{"formula": "SnSb₂Te₄", "case": "2D slab, in-plane uniaxial ε = +3%, ⊥ shortest lattice translation", "xc": "LDA", "VBM depth below vacuum [eV]": 5.12}
{"formula": "WSSe", "case": "sheet", "xc": "GGA-PBE", "remark": "doubtful", "VBM depth below vacuum [eV]": 5.81}
{"formula": "NaSbSeTe", "case": "sheet, -2.4% uniaxial strain along a shortest lattice vector", "xc": "r²SCAN+D3(BJ)", "VBM depth below vacuum [eV]": 4.41}
{"formula": "PbO", "case": "2D slab", "xc": "r²SCAN", "VBM depth below vacuum [eV]": 5.01}